Simulation summary

Calculations on SnPd4Co4Ge3 (#38) with DFT (r2SCAN) yield a formation energy from the elements of -0.16 eV per atom.

With DFT (r2SCAN), we obtain for Nb5B3 (#194) a formation energy from the elements of -0.40 eV per atom.

With DFT (r2SCAN), we obtain for FeBeS2 (#160) a formation energy from the elements of -0.80 eV per atom.

With DFT (r2SCAN), we obtain for Bi2SbSe5 (C2/m) a formation energy from the elements of -0.35 eV per atom.

With r²SCAN+rVV10, we obtain for Bi3CrAs (#15) a formation energy from the elements of -0.09 eV per atom.

Calculations on AgCrVO4 (Pma2) with r²SCAN+U yield a formation energy from the elements of -1.97 eV per atom.

Calculations on BaTi4Cu2 (P4/mmm) with DFT (r2SCAN) yield a formation energy from the elements of -0.07 eV per atom.

With DFT (r2SCAN), we obtain for V2HfSc4Li2N8 (#156) a formation energy from the elements of -1.68 eV per atom.

With hybrid DFT (HSE06), we obtain for IrGa2O6 (#5) a formation energy from the elements of -1.19 eV per atom.

With hybrid DFT (HSE06), we obtain for cubic pyrochlore Os2Ca2O7 a formation energy from the elements of -1.82 eV per atom.

Calculations on Ti2Al2Mn5K3O18 (#1) with r²SCAN+rVV10 yield a formation energy from the elements of -2.55 eV per atom.

With r²SCAN+rVV10, we obtain for NiSi2Se5F (#7) a formation energy from the elements of -0.79 eV per atom.